Calculated properties

Ge₅Si₃ (P3m1), silicon-site boron (B(Si)) (site 3 of 3), 1 in 12
functional: SevenNet-0 (machine-learned potential)
substitution energy: 1.3 eV

zincblende gallium arsenide (F4̄3m), gallium-site mercury (Hg(Ga)), 1 in 16
functional: MACE-MPA-0 (machine-learned potential)
substitution energy: 1.2 eV

Ni₂B (dinickel boride) (I4/mcm), nickel-site zinc (Zn(Ni)), 1 in 16
functional: DFT (r2SCAN)
substitution energy: 0.5 eV

BP (boron phosphide) (I4̄m2), phosphorus-site silicon (Si(P)), under +1.6% of biaxial strain in the (001) plane, 1 in 16
functional: PBE+D3
substitution energy: 1.7 eV

TiMoS₂Se₂ (P3m1), sulfur-site fluorine (F(S)) (next to 3 Mo), 1 in 8
functional: DFT (LDA)
remark: doubtful: it includes the strain energy of another functional's geometry
substitution energy: -0.5 eV

SnGe3 (R3m), P substituting for Ge (next to 1 Ge and 3 Sn), 1 in 21
functional: DFT (PBEsol)
substitution energy: 0.1 eV

Ti2Pt2SiGe (P-4m2), Ir substituting for Pt, 1 in 8
functional: DFT (PBE)
remark: doubtful: it includes the strain energy of another functional's geometry
substitution energy: 0.7 eV

HfZr₃O₈ (Amm2), zirconium-site tantalum (Ta(Zr)) (site 1 of 2), 1 in 6
functional: DFT (PBE)
substitution energy: 3.4 eV